Computed values

Calculations on the reaction CH3CH(CH3)OH* → CH3CH(CH2)OH* + H* on Rh(111) precovered with 1.3 hfac per nm² (1.57 nm² cell, hfac: hexafluoroacetylacetonate) with optB88-vdW//rev-vdW-DF2 (remark: the same calculation in rev-vdW-DF2 missed its lab check on clean surfaces' barriers; the clean surface's cell may differ in width) yield a TS energy shift, covered minus clean surface, gas-referenced of -0.68 eV. With RPBE//rev-vdW-DF2, we obtain for the reaction CH3OH* → CH3O* + H* on Ru(0001) precovered with 1.9 chd per nm² (1.59 nm² cell, chd: 1,3-cyclohexadiene) (remark: the clean surface's cell may differ in width) a TS energy shift, covered minus clean surface, gas-referenced of 0.09 eV. With r2SCAN+rVV10//rev-vdW-DF2, we obtain for the reaction Sc(acac)3* → Sc(CH3C(O)CHC(CH2)O)(acac)2* + H* on Al/Sc-terminated Al3Sc(111) precovered with 2.5 CH3CH(CH2)CH3 per nm² (2.03 nm² cell, acac: acetylacetonate) (remark: the same calculation in rev-vdW-DF2 missed its lab check on clean surfaces' barriers; it binds differently on the clean surface) a TS energy shift, covered minus clean surface, gas-referenced of 1.01 eV. Calculations on the reaction Ni(tmeda)Cl2* → Ni(CH3N(CH2)CH2CH2N(CH3)CH3)Cl2* + H* on Ni/Si-terminated NiSi(111) precovered with 5.2 Cl per nm² (1.54 nm² cell, tmeda: tetramethylethylenediamine) with rev-vdW-DF2 (remark: this method missed its lab check on clean surfaces' barriers; the layer rearranges into a higher form than its reference, and a lower one may exist; the search may have missed a lower arrangement of the layer; it binds differently on the clean surface) yield a TS energy shift, covered minus clean surface, gas-referenced of 1.29 eV.